Within GGA-PBEsol, a substitutional Al impurity at the B site (site 3 of 3) in Hf2B3 (Cmcm) (1/30 substitution) is found to have a density of states N(E) averaged over approximately E_F ± 0.4 eV of 0.296 states/eV per atom.

Lu substituting for Sc in BaSc2Ni9 (R-3m) (25% Lu) was studied in r2SCAN meta-GGA, where its density of states N(E) averaged over approximately E_F ± 0.4 eV equals 0.875 states/eV per atom, its electron spin polarization in an energy window around E_F equals -38.96 % and its highest spin magnetic moment among all atomic sites equals 0.380 Bohr magnetons.

Within HSE06 hybrid DFT, Ag2ZnAsSe2S2 (C2) is found to have a density of states N(E) averaged over approximately E_F ± 0.4 eV of 0.276 states/eV per atom.

Al4Zr2C5 (C2/m) was studied in WC, where its density of states N(E) averaged over approximately E_F ± 0.4 eV equals 0.169 states/eV per atom.

Hf4Zr4MoW3Ir4 (P-43m) was studied in r2SCAN meta-GGA, where its density of states N(E) averaged over approximately E_F ± 0.4 eV equals 0.786 states/eV per atom and its mixing enthalpy with respect to F-43m HfZrMoIr and F-43m HfZrWIr equals 0.360 meV/atom.

Within vdW-DF2, a neutral Ga-on-Ti antisite in TiMnCoGa (F-43m) (32 atoms per supercell) is found to have a density of states N(E) averaged over approximately E_F ± 0.4 eV of 1.077 states/eV per atom, an electron spin polarization in an energy window around E_F of -40.64 %, a total spin magnetic moment of the cell of 7.918 Bohr magnetons and a highest spin magnetic moment among all atomic sites of 1.791 Bohr magnetons.

A substitutional Li impurity at the Cu site in BaCu2Si (R-3m) (1/16 substitution) was studied in r2SCAN meta-GGA, where its density of states N(E) averaged over approximately E_F ± 0.4 eV equals 0.398 states/eV per atom.

La5Tl3 (C2/c) was studied in TM, where its density of states N(E) averaged over approximately E_F ± 0.4 eV equals 1.146 states/eV per atom.

A substitutional Re impurity at the vanadium site in A15 V3Sn (Pm-3n) (1/24 substitution) was studied in r²SCAN+SOC, where its density of states N(E) averaged over approximately E_F ± 0.4 eV equals 1.146 states/eV per atom.

The neutral W vacancy in UWB4 (Cmmm) (24 atoms per supercell) was studied in GGA-PBEsol, where its density of states N(E) averaged over approximately E_F ± 0.4 eV equals 0.813 states/eV per atom, its electron spin polarization in an energy window around E_F equals 10.00 % and its highest spin magnetic moment among all atomic sites equals 0.454 Bohr magnetons.

Within HSE12s, Mg6ZnGa (Fmmm) is found to have a density of states N(E) averaged over approximately E_F ± 0.4 eV of 0.356 states/eV per atom.

Within r2SCAN meta-GGA, Sr3Zn6Al3Si2Ge (C2) is found to have a density of states N(E) averaged over approximately E_F ± 0.4 eV of 0.213 states/eV per atom and a mixing enthalpy with respect to Imm2 SrZn2AlSi and Imm2 SrZn2AlGe of 0.390 meV/atom.

Within r²SCAN+rVV10, Na2AgPbCl6 (R3) is found to have a density of states N(E) averaged over approximately E_F ± 0.4 eV of 0.267 states/eV per atom.

Within HSE12s, TiMo2TaSe8 (Pmm2) is found to have a density of states N(E) averaged over approximately E_F ± 0.4 eV of 0.393 states/eV per atom.

Within GGA-PBEsol, a substitutional Li impurity at the Ti site in Ti2AlN MAX phase (1/16 substitution) is found to have a density of states N(E) averaged over approximately E_F ± 0.4 eV of 0.426 states/eV per atom.

Pt4Ni2GeSi2 (Pm) was studied in GGA-PBEsol, where its density of states N(E) averaged over approximately E_F ± 0.4 eV equals 0.281 states/eV per atom.